Simulation summary

Li3AlAs2 (Ibam, orthorhombic) | HSE | theoretical minimum direct energy gap: 2.00 eV | theoretical band gap including spin-orbit coupling: 1.67 eV
HgCrSeO6 (C2, monoclinic) | HSE | theoretical minimum direct energy gap: 2.39 eV | theoretical band gap including spin-orbit coupling: 2.38 eV